PET-OMat-S (machine-learned potential) gives FePtNi6 [P-6m2] a VRH shear modulus G of 77.61 GPa, a VRH-averaged elastic modulus E of 204.6 GPa, a C11 of 312.4 GPa, a C12 of 138.8 GPa, a C13 of 113.8 GPa and a C33 of 331.5 GPa.
HSEsol predicts that the Hf4InC2Sb(11-20) surface [P-6m2] (6.7 Å thick) has a mean density of states in a window of roughly ±0.2 eV centred on E_F of 0.354 states/eV per atom.
r2SCAN meta-GGA gives the Ca2Ni3O8(110) surface [C2/m] (5.0 Å thick) a VBM depth below vacuum of 5.27 eV.
PBEsol+U gives Pb substituting for Ag in NaAgV2O4F4 [P2/c] (1 in 4) a total magnetization of the cell of 1 μ_B and a largest on-site spin moment of 0.545 μ_B.